Computed values

We ran MACE-MPA-0 (machine-learned potential) on rhombohedral In3AlSe6 [R3] (remark: without LO-TO splitting) and found that its highest zone-center phonon is 223 cm-1.

We ran GFN1-xTB (tight binding) on cubic Pd7Sb [Fm-3m] and found that its volume is 15.0 Å³/atom.

We ran r2SCAN on TaNbN2 [Fmmm] and found that its mean distance from Ta to its 4 nearest neighbours is 2.103 Å.

We ran r2SCAN+SOC on orthorhombic NbWMo2Si8 [Pmmm] and found that its volume is 13.7 Å³/atom.